First-principles data

formula & symmetry & case & method & remark & result \\
\hline
ScInN2 & R-3m & at 4 GPa & PBEsol & - & lattice parameter along the a axis 3.232 Å; unit cell dimension c 15.46 Å; crystal density 6.691 g/cm3; mean nearest-neighbour distance 2.249 Å; minimum first-shell coordination distance d$_{min}$ of In 2.306 Å; first-shell In bond distance (max.) 2.306 Å \\
IGZO & R3m & - & PBEsol & doubtful & directional harmonic mean hole mass ⟨1/m$_h$*⟩⁻¹ 1.006 m_0 \\
Cd$_3$S$_2$Se & Imm2 & - & HSEsol & - & calculated E$_g$^dir 1.735 eV \\
GePb$_2$C$_3$ & P3m1 & - & r2SCAN+rVV10 & - & calculated band-gap energy 0.00 eV \\
Li3FeN2 & Ibam & +2.4% uniaxial strain along [010], other dimensions held & PBEsol & - & mean nearest-neighbour distance 1.985 Å; minimum first-shell coordination distance d$_{min}$ of N 1.895 Å; first-shell N bond distance (max.) 2.169 Å \\
Mn2Fe3PtNi4 & P4mm & - & MACE-MPA-0 (machine-learned potential) & - & lowest zone-center optical phonon frequency (negative if imaginary) 56.75 cm⁻¹ \\
RbGdZnF$_6$ & P2$_1$/m & - & PBE+U & - & highest spin moment of any atom 6.840 μB \\
HfZrGe2O8 & I-4 & -3% biaxial strain in the (001) plane & PBE & - & strain perpendicular to the (001) plane 2.875 % \\
In2AsSb & P-4m2 & - & PBE+D3 & - & heat of formation -0.17 eV atom⁻¹ \\
Ag3Bi2SbS6 & P-3m1 & at 1.5 GPa & PBE & - & volume change -2.266 % \\
SnBiSbTe$_4$ & - & atomically thin sheet & PBE & - & valence band maximum below the vacuum level 5.13 eV \\
ReMoO$_6$ & P42$_1$2 & - & LDA & doubtful & DOS near E$_F$ (about ±0.4 eV) 0.150 states/eV per atom \\